Simulation summary

DyCu2Si2 (I4/mmm, no. 139), -1% [001] uniaxial strain by GGA-PBEsol => mean transverse normal strain 0.331 %
strontium chromium oxide (Sr$_{3}$Cr$_{2}$O$_{8}$) (R-3m, no. 166), +0.75% [0001] uniaxial strain by r²SCAN => mean transverse normal strain -0.270 %
Pt$_{2}$In$_{3}$ intermetallic (P-3m1, no. 164), -3% [0001] uniaxial strain by r²SCAN => mean transverse normal strain 1.147 %
WMo$_{2}$Ni$_{2}$ intermetallic (I4mm, no. 107), -1.6% [001] uniaxial strain by r²SCAN => mean transverse normal strain 0.448 %
hafnium pentatelluride (HfTe$_{5}$) (Cmcm, no. 63), -1.5% [001] uniaxial strain by r2SCAN+D3(BJ) => mean transverse normal strain 0.266 %
TiNb$_{3}$CN$_{3}$ (P3m1, no. 156), -1.2% [11-20] uniaxial strain by r²SCAN => mean transverse normal strain 0.353 %
rh-indium oxide, -3% [1-100] uniaxial strain by HSE => mean transverse normal strain 1.092 %
barium bismuth aluminum oxide (BaBi$_{2}$Al$_{2}$O$_{7}$) (R32, no. 155), -1% [0001] uniaxial strain by HSE => mean transverse normal strain 0.171 %